Simulation summary

- cubic yttrium oxide [Ia-3], aluminum–aluminum defect pair (Al_Y–Al_Y), charge -1, spin 1/2, on the Y site with 6 O at a mean 2.28 Å and the Y site with 6 O at a mean 2.28 Å, about C1 symmetry, nucleus: Y with 6 O at 2.21 to 2.41 Å, with the most spin: DD-PBE0 on HSE06 geometries Voronoi atomic spin population ρ 0.199 electrons
- hydroxyl-terminated monoclinic HfO2(-111) with 2.3 terminal and 2.3 bridged OH per nm², gain peak (mostly the C-H stretch of CH bonded to two C and Hf; the lower in wavenumber of 2 such) in the infrared difference spectrum (after less before, reacting groups only, field normal to the surface, 20 cm-1 line width) of the step O-H* + HfCp2Cl2 → O-Hf(C5H5)2Cl* + HCl, A_cell = 1.3 nm²: r2SCAN+rVV10 (remark: not checked against measurements; other bonds also changed, which the equation doesn't show; the product may have lower forms) integrated absorption intensity A gained per cell, as for one IR line of equal height 13 km/mol
- In-Ga-Zn oxide (amorphous, 2:3:1 metal atomic ratio), O atom (neighbours Ga at 1.84 Å (which has 4 O), Zn at 2.02 Å (4 O), In at 2.04 Å (5 O)), no defects, quench #1, broadening = 1 eV, energy calibrated to expt. ZnO peak: LAK with a full core hole on r2SCAN geometries (remark: such values missed their lab check; a learned potential made the glass) oxygen K-edge XAS onset (0.25 Mb cross-section threshold) 531.59 eV, spectral centroid Ec of the oxygen K-edge absorption in the range 528 to 548 eV 538.96 eV, oxygen K-edge absorption peak energy (1st of 3 peaks) 533.3 eV, energy position of oxygen K-edge XANES peak 2 of 3 540.1 eV, energy of the 3rd of 3 absorption maxima at the oxygen K edge 544.2 eV
- MgO [Fm-3m], Fe migration by the interstitial mechanism, path: the lowest for long-range travel, charge +2: PBEsol (remark: a rival form or path lies close; the supercell may bias an open shell's anisotropy; not checked against measurements) rate of change of the diffusion barrier with equibiaxial tensile strain in the (001) plane, lowest value over orientations -79 meV/%, strain derivative of the migration barrier for biaxial strain in the (001) plane (tensile positive), maximum over orientations 19 meV/%, min. dE_m/dε over orientations (uniaxial stress ∥ [110], tensile ε > 0) -37 meV/%, largest (most positive) strain coefficient of the migration energy among orientations, under uniaxial tension along [110] 22 meV/%
- single Pt atom adsorbed on W(110) at a biaxial strain of −3%: PBEsol (remark: not checked against measurements) minimum activation energy for surface diffusion by hopping 0.663 eV
- H-terminated Si(110) (apart from the reaction site), band of the antisymmetric B-Cl stretch of Cl bonded to B (one mode per cell) at the reacting site after the step BCl3(g) → BCl2* + Cl* (at two bonded surface atoms (bare Si and bare Si)), A_cell = 1.3 nm²: PBEsol (remark: the product may have lower forms) average bond length for the stretching mode 1.746 angstrom
- hexagonal lanthanum oxide, hydrogen–vacancy defect pair (H_i–V_O), charge -3, spin 1, on the O site with 4 La at a mean 2.39 Å, about C3v symmetry: PBEsol on HSE06 geometries (remark: not fully relaxed) combined contribution of all hydrogen atoms to the net spin magnetisation 0.04 electrons, combined contribution of all lanthanum atoms to the net spin magnetisation 1.18 electrons, combined contribution of all oxygen atoms to the net spin magnetisation 0.77 electrons
- elementary step SiF2CH3* → SiFCH3* + F* on the Si-terminated (210) surface of HfSi (cell with b < c < a): optB88-vdW//rev-vdW-DF2 (remark: the same calculation in rev-vdW-DF2 missed its lab check) ETS − EIS, with the adsorbed reactant as initial state 0.20 eV